First-principles data

Within DFT (r2SCAN), SrScSi<sub>4</sub>N<sub>7</sub> (P6<sub>3</sub>mc, No. 186) is found to have a wavenumber of the most intense Raman band of 826 1/cm, a percentage contribution of the strongest mode to the total integrated Raman intensity of 20, a Raman scattering efficiency of the most intense mode of 47 ×10⁻⁹ per cm per sr, a total Raman efficiency S<sub>tot</sub> of 230 ×10⁻⁹ per cm per sr and an orientationally averaged clamped-ion permittivity of 4.91.

Within r2SCAN and HSE06, Na<sub>5</sub>GdMo<sub>4</sub>O<sub>16</sub> (I4<sub>1</sub>/a, No. 88) is found to have a largest ω<sub>LO</sub> among the polar modes of 951 1/cm.

Within r2SCAN+rVV10, NbSe2Br2 (C2/m) (at 600 K) is found to have a median velocity of phonons carrying heat along the worst-conducting direction of 1.2 km s⁻¹ and a median phonon scattering time for heat-carrying modes in the direction of poorest heat conduction of 21 ps.

Within DFT (r2SCAN), SrPb<sub>2</sub>O<sub>2</sub>Se (P2<sub>1</sub>/m, No. 11) (temp. 300 K) is found to have a median velocity of phonons carrying heat along the worst-conducting direction of 0.84 km s⁻¹ and a median phonon scattering time for heat-carrying modes in the direction of poorest heat conduction of 9.6 ps.

Holes in AgF (P63/mmc) was studied in HSE06 + spin-orbit coupling, where its thermoelectric power (TEP) at 300 K with doping of 1e+18 per cubic centimetre equals 755 μV/K, its thermoelectric power (TEP) at 300 K with doping of 1e+19 per cubic centimetre equals 557 μV/K, its thermoelectric power (TEP) at 300 K with doping of 1e+20 per cubic centimetre equals 361 μV/K and its thermoelectric power (TEP) at 300 K with doping of 1e+21 per cubic centimetre equals 176 μV/K.

Ba<sub>2</sub>InGaS<sub>5</sub> (Cmc2<sub>1</sub>, No. 36) was studied in r2SCAN and r2SCAN+rVV10, where its ε<sub>s</sub> equals 13.9.

P-type conduction in SrCuSbTe<sub>3</sub> (P2<sub>1</sub>/m, No. 11) was studied in r2SCAN + spin-orbit coupling (remark: The undoped crystal's own electrons and holes change the coefficient by 10 μV/K or more up to 10¹⁹ per cm³ at 600 K and up to 10²⁰ at 900 K, and the second set's often at heavier doping and lower temperature too. Those values, of which some even have their sign reversed, hang on the gap, and on giving electrons and holes the same relaxation time. r2SCAN usually makes a gap too narrow. HSE06 gives these bands a gap of 0.89 eV), where its thermoelectric power (TEP) at 600 K with doping of 1e+18 per cubic centimetre equals 14 μV/K, its thermoelectric power (TEP) at 600 K with doping of 1e+19 per cubic centimetre equals 400 μV/K, its thermoelectric power (TEP) at 600 K with doping of 1e+20 per cubic centimetre equals 236 μV/K and its thermoelectric power (TEP) at 600 K with doping of 1e+21 per cubic centimetre equals 19 μV/K.

eta-Ti<sub>3</sub>N<sub>2</sub> was studied in DFT (r2SCAN), where its (1/ρ)(dρ/dT) at 300 K equals 0.46 % per K, its resistivity ρ at T = 77 K equals 2.5 μΩ·cm, its resistivity of a 8 nm nanowire along the most favorable of the three axes at 300 K equals 49 μΩ·cm, its current-weighted carrier mean free path ℓ (300 K) equals 5.4 nm, its Drude relaxation time at 300 K equals 15 fs and its Wiedemann–Franz electronic thermal conductivity at 300 K equals 18 W m⁻¹ K⁻¹.

RbMgBO3 (P213) was studied in DFT (r2SCAN), where its ε<sub>∞</sub> equals 2.47, its ionic dielectric constant ε<sub>ion</sub> equals 3.40, its refractive index (RI) equals 1.57, its birefringence δ equals 0.000, its below-gap reflectance equals 0.049 and its high-frequency polarizability α<sub>∞</sub> equals 6.54 Å³ per formula unit.

BaAg(CO3)2 (C2/c) was studied in DFT (r2SCAN) (remark: without LO-TO splitting), where its top zone-centre optical mode equals 1528 1/cm.

TiW<sub>7</sub> (Im-3m, No. 229) (temp. 300 K) was studied in DFT (r2SCAN), where its frequency below which phonons contribute 50% of κ<sub>L</sub> equals 102 1/cm and its frequency below which phonons contribute 90% of κ<sub>L</sub> equals 165 1/cm.

Within DFT (r2SCAN), Ta4Nb (I4/m) is found to have a median phonon energy weighted by contribution to the resistivity at 77 K of 12 meV.